{"formula": "titanium diffusion in bulk face-centered cubic copper", "xc": "RPBE", "remark": "the same calculation in r2SCAN missed its lab check", "Ti_Cu–V_Cu pair migration barrier [eV]": 0.63}